Calculated properties

When ZrNbAl4 [F-43m] is calculated with PET-MAD-S 1.6 (machine-learned potential), the bulk modulus is 126 GPa.
We ran hybrid DFT (HSE06) on tetragonal Cu1 Zn2 [No. 129] (at the lattice parameters of Ag$_{2}$Cu) (remark: without LO-TO splitting) and found that its highest zone-center phonon frequency is 158 cm⁻¹.
We ran BEEF-vdW on orthorhombic ordered Cd$_{0.8}$Hg$_{0.2}$Se$_{0.4}$Te$_{0.6}$ [No. 44] and found that its volume is 34.7 Å³ per atom.
We ran optB88-vdW on hexagonal Sr1 Te1 [No. 194] (external pressure of 6 GPa) (remark: without LO-TO splitting) and found that its highest zone-center phonon frequency is 190 cm⁻¹.